DFT results

Crystal & Symmetry & Theory & net spin moment [Bohr magnetons per atom] \\
\hline
Sn5Te4 & Cm & r2SCAN+rVV10 & 0.00 \\
AuSbTe3 & P63/mmc & r2SCAN+rVV10 & 0.00 \\